Calculated properties

Compound & System & Method & Remark & Fermi level (VBM set to zero) when doped with 3×10¹³ holes per square centimetre [meV] & Fermi level (VBM set to zero) when doped with 1×10¹³ holes per square centimetre [meV] & Fermi level (VBM set to zero) when doped with 0.3×10¹³ holes per square centimetre [meV] \\
\hline
4-layer stack of BN in Ab Bc Ab Bc stacking & stacking order: bottom → top, anions: uppercase, doping: symmetric dual gate, carrier temperature: 300 K, geometry: fixed & DFT (LDA) & not checked against measurements; rough if the carriers fill a light pocket & -1 & 33 & 63 \\